{"formula": "Ba2(Se2O5)(SeO3)", "sg": "P-1", "xc": "r2SCAN", "shear modulus [GPa]": 11.1, "E-modulus [GPa]": 29.1, "Poisson ratio": 0.31, "theoretical density [g/cm3]": 4.25, "bulk modulus under hydrostatic loading [GPa]": 23.7, "universal elastic anisotropy (AU)": 1.6}
{"formula": "Al3In2IrSc3", "sg": "P-62m", "xc": "r2SCAN", "shear modulus [GPa]": 59.7, "E-modulus [GPa]": 148, "Poisson ratio": 0.24, "theoretical density [g/cm3]": 6.04, "bulk modulus under hydrostatic loading [GPa]": 92.5, "universal elastic anisotropy (AU)": 0.24}
{"formula": "Au4CuY5", "sg": "P4/mmm", "xc": "r2SCAN", "shear modulus [GPa]": 34.9, "E-modulus [GPa]": 92.8, "Poisson ratio": 0.33, "theoretical density [g/cm3]": 9.51, "bulk modulus under hydrostatic loading [GPa]": 90.1, "universal elastic anisotropy (AU)": 0.00}
{"formula": "Sc2PdCu", "sg": "P4/mmm", "xc": "r2SCAN", "shear modulus [GPa]": 40.6, "E-modulus [GPa]": 108, "Poisson ratio": 0.33, "theoretical density [g/cm3]": 6.20, "bulk modulus under hydrostatic loading [GPa]": 108, "universal elastic anisotropy (AU)": 0.13}
{"formula": "CrIr2Ru", "sg": "Pmm2", "xc": "r2SCAN", "shear modulus [GPa]": 186, "E-modulus [GPa]": 461, "Poisson ratio": 0.24, "theoretical density [g/cm3]": 16.4, "bulk modulus under hydrostatic loading [GPa]": 290, "universal elastic anisotropy (AU)": 0.11}
{"formula": "pyrite-type PbO2", "sg": "Pa-3", "xc": "r2SCAN", "shear modulus [GPa]": 64.8, "E-modulus [GPa]": 172, "Poisson ratio": 0.32, "theoretical density [g/cm3]": 10.3, "bulk modulus under hydrostatic loading [GPa]": 161, "universal elastic anisotropy (AU)": 0.16, "observed": "PbO2 (P42/mnm): density = 9.38 g/cm³ (298 K), bulk modulus = 170 GPa"}
{"formula": "N8Sc5Zr3", "sg": "R-3m", "xc": "r2SCAN", "shear modulus [GPa]": 173, "E-modulus [GPa]": 416, "Poisson ratio": 0.20, "theoretical density [g/cm3]": 5.45, "bulk modulus under hydrostatic loading [GPa]": 231, "universal elastic anisotropy (AU)": 0.00}
{"formula": "Al2BaIr", "sg": "R-3m", "xc": "r2SCAN", "shear modulus [GPa]": 34.1, "E-modulus [GPa]": 87.9, "Poisson ratio": 0.29, "theoretical density [g/cm3]": 6.50, "bulk modulus under hydrostatic loading [GPa]": 66.8, "universal elastic anisotropy (AU)": 3.9}
{"formula": "Sc3NiRu2Sn3", "sg": "P-62m", "xc": "r2SCAN", "shear modulus [GPa]": 51.2, "E-modulus [GPa]": 136, "Poisson ratio": 0.32, "theoretical density [g/cm3]": 7.65, "bulk modulus under hydrostatic loading [GPa]": 127, "universal elastic anisotropy (AU)": 0.37}
{"formula": "CaNi2Pt3", "sg": "P6/mmm", "xc": "r2SCAN", "shear modulus [GPa]": 79.2, "E-modulus [GPa]": 205, "Poisson ratio": 0.29, "theoretical density [g/cm3]": 12.5, "bulk modulus under hydrostatic loading [GPa]": 163, "universal elastic anisotropy (AU)": 0.05}
{"formula": "CuFe5O8", "sg": "F-43m", "xc": "r2SCAN+U", "shear modulus [GPa]": 67.5, "E-modulus [GPa]": 180, "Poisson ratio": 0.34, "theoretical density [g/cm3]": 5.21, "bulk modulus under hydrostatic loading [GPa]": 183, "universal elastic anisotropy (AU)": 0.20}
{"formula": "BBa3Br3O3", "sg": "P-1", "xc": "r2SCAN+rVV10", "shear modulus [GPa]": 13.0, "E-modulus [GPa]": 34.9, "Poisson ratio": 0.34, "theoretical density [g/cm3]": 4.86, "bulk modulus under hydrostatic loading [GPa]": 36.4, "universal elastic anisotropy (AU)": 1.1}